DFT results

Calculations on HCOOH* → COOH* + H* on Ru(0001) with 1.3 1,5-cyclooctadiene molecules per nm² preadsorbed (1.59 nm² cell, cod: 1,5-cyclooctadiene) with rev-vdW-DF2 (remark: this method missed its lab check on clean surfaces' barriers; any barrier to entering the layer is left out) yield an Ea,app (from the gas-phase reactant) of -0.50 eV.
With optB88-vdW//rev-vdW-DF2, we obtain for the formation of CH3* and OH* from CH3OH* on molybdenum (110) precovered with PF3 at an areal density of 3.6 × 10¹⁴ cm⁻² (lateral cell area: 1.12 nm²) (remark: the same calculation in rev-vdW-DF2 missed its lab check on clean surfaces' barriers; any barrier to entering the layer is left out) an Ea,app (from the gas-phase reactant) of -0.18 eV.
With RPBE//rev-vdW-DF2, we obtain for the reaction Si2H6* → SiH3SiH2* + H* on Ir(211) precovered with 12.8 F per nm² (1.09 nm² cell) (remark: the layer rearranges into a higher form than its reference, and a lower one may exist; the barrier may be too low, as DFT didn't follow the whole path; an earlier saddle may be higher) an Ea,app (from the gas-phase reactant) of 0.81 eV.